First-principles data

When RhAsSe (space group #198) is calculated with r2SCAN+D3(BJ), the softest optical mode frequency at q = 0 (negative if unstable) is 130.0 1/cm, the average high-frequency dielectric constant is 18.45, the directionally averaged long-wavelength refractive index is 4.295 and the optical birefringence (extraordinary minus ordinary) is 0.000. We ran DFT-PBEsol on CsYIn2I2Br4 (space group #1) and found that its direction-averaged hole mass m_h (harmonic mean) is 0.634 m_e, its Hill-averaged shear modulus G_H is 4.23 GPa, its Hill-averaged Young's modulus is 10.96 GPa, its max. Γ phonon freq. (computed cell) is 196.1 1/cm, its Poisson's ratio from the Hill-averaged bulk and shear moduli is 0.297 and its polycrystalline P-wave velocity is 1.812 km s⁻¹. When niobium(II) oxide (NbO) (space group #221) is calculated with HSE03, the calculated energy band gap is 0.0 eV. In experiments on it, the band gap is 0 eV (NaCl type, a metal, no gap). When K2CdSiSe4 (space group #121) (lattice fixed to that of K2CdSiTe4) is calculated with DFT-PBEsol (remark: without LO-TO splitting), the highest-frequency Γ mode without LO–TO splitting is 385 1/cm.